Calculated properties

LiZrPdAl (space group F-43m, cubic) by WC → volume 15.7 Å³ per atom
CeZrPd₂Sb₂ (space group P-3m1, trigonal) by DFT-r2SCAN (remark: not the ground state; doubtful) → energy of formation -0.93 eV per atom
Ti₆GaC (space group R-3, rhombohedral) by DFT-PBEsol (remark: doubtful) → resistivity at 300 K 127.0 μΩ cm
MoW₃S₄Se₄ (space group P1, triclinic) by DD-PBE0 → calculated band gap 1.35 eV
V3In (space group P4/mmm) by r2SCAN-L → volume 15.3 Å³ per atom
TiNiGe (space group Pnma), -0.75% biaxial strain in the (001) plane by DFT-r2SCAN → lowest optical phonon at the zone centre (negative if imaginary) 112.4 cm⁻¹
SrCr2F6 (space group P-31m) by DFT-PBEsol → volume 14.7 Å³ per atom
WZr2S3Se3 (space group P3m1) by DFT-HSE06 (remark: doubtful: it includes the strain energy of another functional's geometry) → energy of formation -1.14 eV per atom